Calculated properties

aniline adsorbed on bare C54-TiSi2(001) (intact molecule, surface coverage 0.64 nm^-2) was studied in optB88-vdW (remark: the thin slab distorts; the surface is metastable, as it has a lower form; a bond of the surface opens), where its shortest N-Ti bond length between adsorbate and surface equals 2.32 Å.
The N_O-Ga_Zn associate in InGaZnO4 (indium gallium zinc oxide) (P2/m) (ordered Ga and Zn rows, Q = 0, site: O, coordination: 2 × Ga (d = 1.89–1.90 Å) + 2 × Zn (d = 1.99–2.34 Å)) was studied in DFT-r2SCAN (remark: such values missed their lab check), where its defect-induced change in the 1s binding energy of one oxygen atom 4.0 Å from the center of the defect (initial-state model, relative to the perfect crystal) equals -0.01 eV and its O 1s ΔBE (initial state, defective minus perfect crystal, 2-atom average at 4.5 Å from the defect center) equals -0.10 eV.
the gas-phase ion-pair formation e⁻ + Pt(MeCp)Me2 → PtMe2⁺ + MeCp⁻ + e⁻ was studied in B2GP-PLYP-D3(BJ)//ωB97X-D3(BJ) (remark: not checked against measurements), where its thermodynamic energy threshold E_thr at 0 K equals 9.18 eV.
Slip by 1/2[1-11] on (110) in WSi2 (tungsten silicide) (I4/mmm) (slip between atomic layers separated by 2.27 Å) was studied in DFT-r2SCAN (remark: not checked against measurements), where its unstable stacking energy, atoms relaxed only perpendicular to the fault plane equals 2585 mJ/m², its fractional slip displacement at the energy maximum, relaxed only along the plane normal equals 0.27 and its peak restoring shear stress from the GSFE curve, normal-only relaxation equals 31.83 GPa.
Mg-W co-doped wurtzite AlN with 12.5% Mg and 4.17% W on the cation sites (relaxed lattice parameters and positions (zero stress), one Al40Mg6W2N48 SQS, no configurational averaging) was studied in DFT (LDA), where its static dielectric tensor component ε_11 = ε_22 at constant strain (3 ∥ c) equals 8.91 and its ε_33^S (static) equals 11.42.
a single Bi adatom on the Mo(110) surface was studied in r²SCAN+rVV10, where its shortest distance to an Mo atom at the transition state of the lowest-barrier hop equals 2.77 Å, its height h at the TS of the most favorable hop, above the top atom of the clean surface equals 2.34 Å, its q_Bader at the saddle point of the easiest hop equals -0.22 e and its absolute value of the Hirshfeld-projected spin moment on the adatom, easiest-hop TS equals 0.00 Bohr magnetons.
An O atom (in OH; bonded to H, and to C of the surface; accepting an H bond from O, donating an H bond to O) of reacted H2O2 (split into CH4O (with CH3 from the slab, with no bond to the surface) and OH (on Si)) on trimethylsilylated α-cristobalite SiO2(101) (2.4 OSiMe3/nm², 2.4 OH/nm²) (adsorption density 0.61 nm⁻²) was studied in r²SCAN+rVV10 (remark: one of several forms of this termination; other products may be lower), where its oxygen–hydrogen bond length equals 0.97 Å, its O–C(surf) bond length equals 1.43 Å, its H···O distance of the donated hydrogen bond equals 1.98 Å, its H···A contact length of the accepted hydrogen bond (D = O) equals 1.75 Å and its height z (z = 0 at the top heavy atom of the adsorbate-free surface) equals -1.0 Å.
LaPd2As2 (I4/mmm) was studied in DFT-r2SCAN, where its cell length a equals 4.333 Å and its c equals 10.426 Å.
wurtzite AlN with Zn on 25% of the cation sites and Hf on 25% of the cation sites (stress-free, one quasi-random Al24Zn12Hf12N48 cell) was studied in r²SCAN+rVV10, where its effective coordination number (ECN) of N equals 3.8 and its mean bond distance of N to its bonded neighbours equals 1.961 Å.
an adlayer of NO on Si-terminated IrSi(011) (axes b < a < c) (1.57 nm² cell) was studied in r²SCAN+rVV10//rev-vdW-DF2 (remark: not checked against measurements; the surface itself rearranges; may be too high, as it was run without spin), where its E_ads per adsorbate at 6.4 nm⁻² (average, negative = bound) equals -1.77 eV and its E_ads per adsorbate at 7.6 nm⁻² (average, negative = bound) equals -1.60 eV.
Ge–O bond cleavage in Ge(OH)2F-OGe(OH)3 (a cluster model of GeO2) by H2O2 in aqueous solution with the reagent's O–O bond left intact (3 extra explicit H2O, [etchant] = 1 M, associative pathway) was studied in r²SCAN-D4/SMD//B3LYP-D4 (remark: this method missed its lab check), where its complexation free energy at 25 °C (reactant complex minus separated reactants) equals 3.1 kJ/mol, its Gibbs free energy of the first transition state (Ge-O bond formation and H transfer) relative to the separated reactants at 25 °C equals 19.8 kJ/mol, its free energy of intermediate 1 (adduct) at 25 °C with respect to the separated reactants equals 6.3 kJ/mol, its free energy of the hydrogen-transfer transition state TS2 with respect to the isolated reactants at 25 °C equals 11.6 kJ/mol, its Gibbs free energy change from the separated reactants to the second intermediate, an adduct, at 25 °C equals 17.8 kJ/mol and its G_rel of the 3rd TS (Ge-O bond-breaking step, T = 25 °C, zero at isolated reactants) equals 27.0 kJ/mol.
the dissociation of adsorbed Si2H6 into adsorbed SiH3SiH2 and H on O-precovered Ru(0001) (11.8 O atoms per nm²) (surface cell area 1.02 nm²) was studied in RPBE//rev-vdW-DF2 (remark: not checked against measurements; it may split as it lands), where its reaction energy with each species adsorbed separately equals -0.43 eV.